At the r2SCAN+rVV10 with HSE06 band edges level, RuAl(110) on Ca-ended CaZrO3(010) (orthorhombic perovskite structure) shows an n-type Schottky barrier of 1.99 eV.